We ran DFT (r2SCAN) on cubic LiScPtSi [F-43m] ((001) biaxial strain, ε = +1%) and found that its ρ_calc is 7.671 g/cc, its mean distance to the closest neighbouring atom is 2.684 angstrom, its shortest center-to-vertex distance in the Si coordination polyhedron is 2.684 angstrom, its maximum distance from Si to its first-shell neighbors is 2.684 angstrom and its ε_zz (z normal to the (001) plane) is -1.069 %.
When rhombohedral BaPdCuGa [R3m] is calculated with DFT (r2SCAN), the ρ_calc is 6.707 g/cc, the mean distance to the closest neighbouring atom is 2.706 angstrom, the unit-cell parameter a is 4.380 angstrom and the ⟨d_NN⟩ (Cu site, 6-fold coordination) is 2.601 angstrom.